[DFT (r2SCAN)] CuPdCa2 (P21/m): intensity reflection coefficient at 450 nm = 46 %, intensity reflection coefficient at 550 nm = 57 %, intensity reflection coefficient at 633 nm = 63 %, intensity reflection coefficient at 650 nm = 62 %